Simulation summary

formula  system  theory  remark  result
reactant complex of the gas-phase ligand exchange Mo(CH2CHCH2)Cp(CO)2 + AlCl3 → MoCpCl(CO)2 + Al(CH2CHCH2)Cl2  singlet state  PW6B95-D3(BJ)//ωB97X-D3(BJ)  not checked against measurements  relative enthalpy ΔH at 298 K (isolated reactants taken as zero) -100.3 kJ mol⁻¹
(11-26) twin boundary in MoP of WC structure type  -  RPBE  not checked against measurements  work of separation 2.50 J/m^2
H at the Σ11 (332)[1-10] symmetric tilt grain boundary in bcc Mo  1 solute atom per 0.93 nm²  RPBE  the same calculation in r2SCAN missed its lab check  minimum segregation energy over all sites, relative to an interstitial site in bulk Mo (negative if bound) -0.77 eV
amorphous oxide of In and Zn in the atomic ratio 1:1  O atom (bonded to 1 In and 3 Zn at 1.95 to 2.14 Å), quenched structure 2, no defects  r2SCAN with semicore states  such values missed their lab check; a learned potential made the glass  ¹⁷O quadrupolar coupling constant C_Q -1.75 MHz